First-principles data

amorphous InGaZnO4, O atom (neighbours Ga at 1.88 Å (which has 4 O), Zn at 2.02 Å (3 O), Zn at 2.06 Å (5 O), In at 2.34 Å (3 O); 2.62 Å from the defect) at an O vacancy (charge 0; the missing O was bonded to 1 In, 1 Ga and 1 Zn; nearest metals In at 1.6 Å, Ga at 1.6 Å, Zn at 2.7 Å, Zn at 3.1 Å and Ga at 3.4 Å) / LAK with a full core hole on r2SCAN geometries (remark: such values missed their lab check; a learned potential made the glass) / oxygen K-edge absorption threshold shift ΔE relative to the same atom in the absence of the defect: 0.32 eV / O K-edge XAS spectral centroid relative to that of the same atom in the absence of the defect: -0.22 eV